Within r2SCAN+U shifted to the HSE06 gap, Mn3F10 (P-1) is found to have a n(0) of 1.68, an electronic contribution to the dielectric constant of 2.81, a 589 nm refractive index of 1.82, a Δn(λ → ∞) of 0.208, a birefringence at 589 nm of 0.458 and an absorption threshold for vertical transitions at α = 1 μm⁻¹ of 1.96 eV.

Within r2SCAN+U shifted to the HSE06 gap, CuFe2O4 (#91) is found to have a n(0) of 2.15, an electronic contribution to the dielectric constant of 4.63, a 589 nm refractive index of 2.22, a Δn(λ → ∞) of 0.142, a birefringence at 589 nm of 0.160 and an Abbe value of 22.